{"formula": "pristine Ru(0001)", "case": "NH3 adsorbed on a full inhibitor layer of acetylacetone (enol) (bound by Hacac → C5H7O2* + ½ H2; 2.5 per nm²), supercell area 1.57 nm², p_gas = 10 Pa", "xc": "transition-state theory on optB88-vdW//r²SCAN+rVV10", "remark": "r2SCAN+rVV10 missed its lab check on layers' densities and losses", "log10(equilibrium coverage) of the molecularly adsorbed species at 250 °C, as a fraction of sites and with reactions neglected": -7.6}
{"formula": "bare TiN(100) slab", "case": "MoO2Cl2 adsorbed on a full inhibitor layer of pivalic acid (bound by tBuCOOH → C5H9O2* + ½ H2; 3.9 per nm²), less one molecule per cell,, supercell area 1.78 nm², p_gas = 10 Pa", "xc": "transition-state theory on rev-vdW-DF2//r²SCAN+rVV10", "remark": "not checked against measurements; it binds more strongly between the inhibitors; the adsorbed precursor is ionized, so this holds only at about one per cell; with estimated vibrations", "log10(equilibrium coverage) of the molecularly adsorbed species at 400 °C, as a fraction of sites and with reactions neglected": -8.9}
{"formula": "beta-Si3N4 (0001) with 6.0 OH and 6.0 NH groups per nm²", "case": "MoO2Cl2 adsorbed on a full inhibitor layer of (dimethylamino)trimethylsilane (bound by SiMe3(NMe2) + H* → SiC3H9* + C2H7N; 2.0 per nm²), supercell area 1.50 nm², p_gas = 10 Pa", "xc": "transition-state theory on HSE06-D3(BJ)//r²SCAN+rVV10", "remark": "not checked against measurements; the slab has a lower form; with estimated vibrations", "log10(equilibrium coverage) of the molecularly adsorbed species at 400 °C, as a fraction of sites and with reactions neglected": -9.6}
{"formula": "amorphous SiO2 with 4.1×10¹⁴ OH/cm²", "case": "MoO2Cl2 adsorbed on a full inhibitor layer of butylphosphonic acid (bound by BuPO3H2 + OH* → PC4H10O3* + H2O; 3.4 per nm²), supercell area 1.45 nm², p_gas = 10 Pa", "xc": "transition-state theory on ωB97M-V//r²SCAN+rVV10", "remark": "not checked against measurements; one patch of a glass that a learned potential made; the slab has a lower form; with estimated vibrations", "log10(equilibrium coverage) of the molecularly adsorbed species at 400 °C, as a fraction of sites and with reactions neglected": -6.7}
{"formula": "pristine W(110)", "case": "Mo(CO)6 adsorbed on a full inhibitor layer of methanesulfonic acid (bound by MeSO3H → CH3SO3* + ½ H2; 6.1 per nm²), supercell area 1.48 nm², p_gas = 10 Pa", "xc": "transition-state theory on rev-vdW-DF2//r²SCAN+rVV10", "remark": "not checked against measurements; with estimated vibrations", "log10(equilibrium coverage) of the molecularly adsorbed species at 250 °C, as a fraction of sites and with reactions neglected": -10.6}
{"formula": "amorphous Al2O3 with 7.2×10¹⁴ OH/cm²", "case": "isopropoxodimethylaluminium adsorbed on a full inhibitor layer of acetylacetone (enol) (bound by Hacac + OH* → C5H7O2* + H2O; 3.6 per nm²), less one molecule per cell,, supercell area 1.11 nm², p_gas = 10 Pa", "xc": "transition-state theory on ωB97M-V//r²SCAN+rVV10", "remark": "not checked against measurements; a better pose may have been missed; one patch of a glass that a learned potential made; the slab has a lower form; with estimated vibrations", "log10(equilibrium coverage) of the molecularly adsorbed species at 250 °C, as a fraction of sites and with reactions neglected": -2.6}
{"formula": "amorphous InGaZnO4 with 6.9 OH per nm²", "case": "HfCl4 adsorbed on a full inhibitor layer of aniline (bound by aniline + OH* → C6H6N* + H2O; 4.3 per nm²), less one molecule per cell,, 1.16 nm² cell, gas at 10 Pa", "xc": "transition-state theory on HSE06-D3(BJ)//r²SCAN+rVV10", "remark": "not checked against measurements; one patch of a glass that a learned potential made; the slab has a lower form; with estimated vibrations", "log10(equilibrium coverage) of the molecularly adsorbed species at 250 °C, as a fraction of sites and with reactions neglected": -1.6}
{"formula": "amorphous HfO2 with 6.7×10¹⁴ OH/cm²", "case": "dimethylbis(methylcyclopentadienyl)hafnium adsorbed on a full inhibitor layer of aniline (bound by aniline + OH* → C6H6N* + H2O; 4.2 per nm²), supercell area 1.19 nm², p_gas = 10 Pa", "xc": "transition-state theory on optB88-vdW//r²SCAN+rVV10", "remark": "not checked against measurements; crowded by its periodic images; one patch of a glass that a learned potential made; with estimated vibrations", "log10(equilibrium coverage) of the molecularly adsorbed species at 250 °C, as a fraction of sites and with reactions neglected": -6.1}
{"formula": "pristine Cu(111)", "case": "(cyclopentadienyl)tris(dimethylamido)hafnium adsorbed on a full inhibitor layer of 1,3-dimethylimidazol-2-ylidene (bound by IMe → C5H7N2* + ½ H2; 3.4 per nm²), supercell area 1.48 nm², p_gas = 10 Pa", "xc": "transition-state theory on optB88-vdW//r²SCAN+rVV10", "remark": "not checked against measurements; with estimated vibrations", "log10(equilibrium coverage) of the molecularly adsorbed species at 250 °C, as a fraction of sites and with reactions neglected": -6.3}
{"formula": "hydroxylated monoclinic ZrO2(-111), with 4.5 bridging OH per nm²", "case": "MoCl5 adsorbed on a full inhibitor layer of bis(dimethylamino)dimethylsilane (bound by SiMe2(NMe2)2 + H* → SiC4H12N* + C2H7N; 2.3 per nm²), less one molecule per cell,, 1.33 nm² cell, gas at 10 Pa", "xc": "transition-state theory on optB88-vdW//r²SCAN+rVV10", "remark": "not checked against measurements; with estimated vibrations", "log10(equilibrium coverage) of the molecularly adsorbed species at 400 °C, as a fraction of sites and with reactions neglected": 0.0}
{"formula": "pristine Mo(110)", "case": "MoCl5 adsorbed on a full inhibitor layer of (dimethylamino)trimethylsilane (bound by SiMe3(NMe2) → SiC5H14N* + ½ H2; 2.0 per nm²), less one molecule per cell,, supercell area 1.54 nm², p_gas = 10 Pa", "xc": "transition-state theory on optB88-vdW//r²SCAN+rVV10", "remark": "not checked against measurements; with estimated vibrations", "log10(equilibrium coverage) of the molecularly adsorbed species at 400 °C, as a fraction of sites and with reactions neglected": 0.0}